Calculated properties

Q: What does r2SCAN+D3(BJ) give for Ta2W3S8Se2 (Cm)?
A: The average interlayer distance d is 6.208 angstrom.

Q: What does HSE06 give for a sheet of In2Ga4Te5Se (remark: doubtful)?
A: The E_vac − E_VBM is 5.6 eV.

Q: What does PBEsol give for a Sn atom occupying a C lattice site in Si4CGe3 (P3m1) (1 in every 4 substituted)?
A: The ΔE_sub is -2.7 eV.

Task: estimate the MS0 result for a Cd atom occupying an Au lattice site in alpha-TiAu (1 in every 16 substituted) (remark: doubtful: it includes the strain energy of another functional's geometry).
Answer: ΔE_sub 0.9 eV

Q: What does PBEsol give for a Cd atom occupying a Mg lattice site in MgPtPdAu (Pmmm) (1 in every 8 substituted)?
A: The ΔE_sub is 1.2 eV.

Task: estimate the r²SCAN result for the (100) surface of Mg2Ir2Si (P4/mbm) (6.1 Å film).
Answer: mean nearest-neighbour (NN) spacing 2.443 angstrom, extent of the slab's atomic coordinates along the surface normal 5.125 angstrom and min. internuclear distance 2.220 angstrom

Q: What does HSEsol give for the (001) surface of ZrPtGe (Pnma) (3.8 Å film)?
A: The vacuum work function is 3.8 eV.

Q: What does HSE06 give for CoNi3(10-10) (R-3m) (t_film = 4.9 Å) (remark: doubtful: the cells may be in different spin or electronic states, so their differences needn't come from the stated change)?
A: The net spin moment is 1.2 Bohr magnetons per atom.

Q: What does r²SCAN give for Be5Zn5S8Te2 (Cm)?
A: The calculated width of the largest electronic gap close to EF is 1.530 eV and the calculated gap between the highest occupied and lowest unoccupied levels is 1.530 eV.

Task: estimate the PBEsol+DMFT result for LaFeF6(001) (Fm-3m) (t_film = 8.5 Å).
Answer: largest lasting magnetic moment of any d shell in the paramagnetic regime 4.807 μB and max. d-shell μ_inst 4.824 μB

Q: What does PBEsol give for a Ta atom occupying a Zr lattice site in AgFeZr2F11 (C2/m) (1 in every 4 substituted)?
A: The total magnetic moment per cell is 7 μB and the maximum local spin moment is 3.354 μB.

Task: estimate the HSE06 result for an Ag atom occupying a Pt lattice site (site 1 of 2) in YRh2Pt (C2/m) (1 in every 9 substituted).
Answer: ΔE_sub 1.9 eV

Q: What does SevenNet-l3i5 (machine-learned potential) give for Pd8NiPt3 (P1)?
A: The θD from the mean sound velocity is 264.6 K.

Task: estimate the MACE-MPA-0 (machine-learned potential) result for Co2TiSnO6 (R3).
Answer: S-wave velocity of the polycrystalline material 3.239 km/s and θD from the mean sound velocity 483.1 K

Task: estimate the r²SCAN result for a Ga atom occupying a Zn lattice site in ZnNi2Se4 (I41/amd) (1 in every 4 substituted).
Answer: a 7.228 angstrom, lattice parameter c 10.24 angstrom, average distance from the dopant site to its 4 nearest neighbors 2.446 angstrom and relative variation of the volume per atom 0.540 %

Q: What does vdW-DF3-opt1 give for HfVGe(100) (P4/nmm) (t_film = 7.3 Å)?
A: The calculated energy gap is 0.0 eV.